First-principles data

## TlSbP2O8 (#147)
HSE06 results
calculated bandgap energy: 4.39 eV

## AlAcO3 (#221)
an independent-particle absorption spectrum (r²SCAN, shifted to HSE06's gap) results
difference in optical absorption threshold between polarizations: 0.00 eV
absorption coefficient at 589 nm: 0.00 per μm
double refraction for 589 nm light: 0.000
calculated offset of the absorption edge above E_g: 1.50 eV

## InCsCl4 (#137)
optB86b-vdW results
calculated density: 2.93 g cm⁻³
energy relative to competing phases: 85 meV atom⁻¹

## AgTeO5N (#60)
G0W0 with spin-orbit coupling results
calculated bandgap energy: 3.88 eV

## ArTiH2Se4 (Pmn21)
r²SCAN+D4 results
ΔE_f: -0.46 eV/atom

## CsRb(N3)2 (P4/mbm)
r2SCAN results
ΔE_f: -0.19 eV/atom

## Mg2IrB2 (Immm)
r2SCAN results
calculated density: 7.23 g cm⁻³
energy relative to competing phases: 111 meV atom⁻¹
atomisation energy per atom: 4.86 eV/atom
total DOS at the Fermi energy: 0.32 per eV per atom

## Th2PbN2 (#139)
r2SCAN results
average volume per atom: 23.9 Å^3/atom